Task: estimate the PBEsol result for the band of the Si-H stretch of SiH bonded to three Si (one mode per cell) beside the reacting site before the step H2O(g) → OH* + H* (at two bonded surface atoms (bare Si and bare Si)) on Si(110) slab with H atoms on the remaining surface sites (cell area 1.3 nm²) (remark: not checked against measurements).
Answer: out-of-plane IR intensity per cell 7.9 km/mol

Q: What does PBEsol give for the band of the O-C stretch of CH3 bonded to O (the 2nd highest in wavenumber of 3 such; one mode per cell) at the reacting site before the step O-Hf(OMe)3* → O-HfH(OMe)2* + H2C=O (earlier: Hf(OMe)4 monomer binds at O-H and loses OMe as MeOH) on Q³ α-cristobalite SiO₂(101) surface (4.9 SiOH nm⁻²) (cell area 1.6 nm²) (remark: not checked against measurements; rough, from few k-points)?
A: The absolute IR intensity A per cell (E ∥ surface, both directions summed) is 210 km/mol.

Task: estimate the PBEsol result for the band of the antisymmetric N-H stretch of weakly hydrogen-bonded NH2 bonded to Si (2 modes per cell) at the reacting site after the step N-MoF5* + NH3 → N-MoF4(NH2)* + HF (earlier: MoF6 binds at N-H and loses F as HF; one surface proton had also moved) on β-Si₃N₄(0001) (NH₂: 6.0 nm⁻², NH: 6.0 nm⁻²) (cell area 1.5 nm²) (remark: not checked against measurements; the product may have lower forms; rough, from few k-points).
Answer: absolute IR intensity A per cell (E ∥ surface, both directions summed) 140 km/mol

Task: estimate the rev-vdW-DF2 result for the band of the Si-O stretch of O bonded to two Hf and Si (mixed with the skeletal bend at Si bonded to three C and O; one mode per cell) at the reacting site after the step SiMe3Cl → SiMe3* + Cl* on HfO₂(-111) (monoclinic, clean surface) (cell area 1.3 nm²) (remark: not checked against measurements; the product may have lower forms).
Answer: out-of-plane IR intensity per cell 100 km/mol

Task: estimate the PBEsol result for the band of the symmetric La-O stretch of OH bonded to Hf and two La (mixed with the skeletal bend at Hf bonded to three Cl and three O; one mode per cell) at the reacting site before the step O-HfCl3* + H2O → O-HfCl2(OH)* + HCl (earlier: HfCl4 binds at O-H and loses Cl as HCl) on hydroxylated hexagonal La2O3(0001), with 10.0 OH per nm² (1.2 nm² cell) (remark: not checked against measurements; one of several forms of this termination; less sure, as it couples to atoms that were held; rough, from few k-points).
Answer: absolute IR intensity A per cell (E ∥ surface, both directions summed) 48 km/mol

Task: estimate the r2SCAN+rVV10 result for the band of the W-F stretch of F bonded to W (the higher in wavenumber of 2 such; one mode per cell) at the reacting site before the step O-H* + O-WF5* → (O)2WF4* + HF (earlier: WF6 binds at O-H and loses F as HF) on amorphous InGaZnO₄ surface model (OH coverage = 6.9 nm⁻²) (cell area 1.2 nm²) (remark: not checked against measurements; one small patch, and a learned potential made the glass).
Answer: out-of-plane IR intensity per cell 68 km/mol

Q: What does PBEsol give for the band of the symmetric Si-C stretch of CH3 bonded to Si (one mode per cell) at the reacting site before the step SiMe3* → SiMe2* + Me* (earlier: SiMe3(NMe2) dissociates at its bond to NMe2) on clean Ir(111) (cell area 1.0 nm²) (remark: not checked against measurements)?
A: The out-of-plane IR intensity per cell is 6.5 km/mol.

Task: estimate the r2SCAN+rVV10 result for the band of the Co-Mo stretch of Mo bonded to two Cl, four Co and O (mixed with the motion of the slab's own bonds; symmetric Co-O stretch of O bonded to two Co and Mo; one mode per cell) at the reacting site after the step MoO2Cl2 → MoOCl2* + O* on clean Co(0001) (cell area 0.8 nm²) (remark: not checked against measurements; the product may have lower forms; less sure, as it couples to atoms that were held).
Answer: out-of-plane IR intensity per cell 0.0 km/mol